First-principles data

Crystal; Symmetry; Case; Method; Result
CaCu3Ir4O12; Im-3; compare: mixture; PBEsol against the same mixture relaxed again; energy above the competing phase assemblage at the GGA-PBEsol level 62 meV per atom
V2AlC MAX phase; P63/mmc; (0001) surface, slab: large; the study of adsorption in BEEF-vdW (on RPBE's structures); Bayesian error estimate for the CO adsorption energy (BEEF-vdW) 0.20 eV
Th5Cu6; Cmmm; -; r²SCAN; V/N 21.8 Å^3/atom
Ba3Co10O17; R-3m; -; r2SCAN+rVV10; calculated electronic band gap 0.00 eV